Formula  Space group  Case  Theory  Work function [eV]
(102)-oriented SrCaGe2 surface  Pmc2_1  terminated by Ge over Sr  r2SCAN  3.22
Cu2MnSn  Fm-3m  (100) surface, ending in half a plane of Cu over MnSn  r2SCAN  4.31
(112)-oriented D022 VPt3 surface  -  terminated by VPt3 over VPt3  r2SCAN  5.16
(001)-oriented Sr2Pd2In surface  C2/c  terminated by a half-occupied layer of In over Sr  r2SCAN  2.91
(001)-oriented ScCrPd6 surface  P4/mmm  terminated by CrPd over 2 Pd  r2SCAN  4.70
(010)-oriented Ca2ZnSi3 surface  Fmmm  terminated by a half-occupied layer of Ca over ZnSi3  r2SCAN  2.73
(110)-oriented B2 YCd surface  Pm-3m  terminated by YCd over YCd  r2SCAN  3.68
(010)-oriented CaLaTi2O6 surface  Pmn2_1  terminated by 2 O over La  r2SCAN  2.72
Zr3TiO  Pm-3m  (110) surface, ending in ZrTiO over 2 Zr  r2SCAN  2.96
(103)-oriented YPd5Al2 surface  I4/mmm  terminated by Al over Pd  r2SCAN  3.81
Ba14Cu2In4N7  P2/m  (012) surface, ending in BaCuN2 over Ba  r²SCAN+rVV10  2.15
Co2TiSi  Fm-3m  (111) surface, ending in half a plane of Ti over Co  r2SCAN  3.09